Calculated properties

At the r²SCAN level, YCuPO (No. 129) shows a distance between the nearest yttrium and oxygen atoms of 2.23 Å and a distance between the nearest copper and phosphorus atoms of 2.33 Å.